DFT results

Within r²SCAN, Ti2RhPd2 [Cmcm, No. 63] (remark: elastically unstable) is found to have an elastic constant (C44) of -11.4 GPa, an elastic constant (C55) of 55.4 GPa and an elastic constant (C66) of 54.0 GPa.

Within r²SCAN, La8CoPd2 [C2/m, No. 12] is found to have an elastic constant (C46) of -2.2 GPa.

Ba2Zn(BO3)2 [C2/m] was studied in r²SCAN, where its elastic constant (C11) equals 136 GPa, its elastic constant (C12) equals 106 GPa, its elastic constant (C13) equals 24.5 GPa, its elastic constant (C22) equals 270 GPa, its elastic constant (C23) equals 61.8 GPa and its elastic constant (C33) equals 103 GPa.

Ge2S5 [P-1, No. 2] was studied in r2SCAN+rVV10, where its elastic constant (C11) equals 34.7 GPa, its elastic constant (C12) equals 4.9 GPa, its elastic constant (C13) equals 2.3 GPa, its elastic constant (C22) equals 30.8 GPa, its elastic constant (C23) equals 6.9 GPa and its elastic constant (C33) equals 19.5 GPa.

Within r2SCAN+rVV10, Ta2VS6 [Cm, No. 8] is found to have an elastic constant (C46) of 2.7 GPa.

Within r²SCAN, wurtz-stannite Li2CdSiS4 is found to have an elastic constant (C11) of 84.7 GPa, an elastic constant (C12) of 33.0 GPa, an elastic constant (C13) of 28.3 GPa, an elastic constant (C22) of 61.4 GPa, an elastic constant (C23) of 26.0 GPa and an elastic constant (C33) of 81.3 GPa.

HfTiIr2Sb2 [Pm, No. 6] was studied in r²SCAN, where its elastic constant (C11) equals 272 GPa, its elastic constant (C12) equals 112 GPa, its elastic constant (C13) equals 124 GPa, its elastic constant (C22) equals 272 GPa, its elastic constant (C23) equals 124 GPa and its elastic constant (C33) equals 261 GPa.

Within r²SCAN, LaPdSi [P6_3/mmc, No. 194] is found to have an elastic constant (C11) of 158 GPa, an elastic constant (C12) of 98.6 GPa, an elastic constant (C13) of 61.6 GPa, an elastic constant (C33) of 125 GPa and an elastic constant (C44) of 30.7 GPa.